Calculated properties

r²SCAN run on In3GaPSb3 (space group P1, no. 1), Sn_P, substitution level 1/4 finished: calculated HOMO-LUMO energy gap ΔEHL = 0.000 eV
HSE06@PBE run on BiSbSe2Te (space group R3m, no. 160), sheet, 2 monolayers finished: electron affinity = 4.6 eV
HSE run on Y2ScRh3 (space group Cmmm), (010) surface, 14.1 Å film finished: workfunction = 3.4 eV
GGA-PBEsol run on Hf2IrRhAs2 (space group P-4m2, no. 115) finished: V/N = 18 Å^3/atom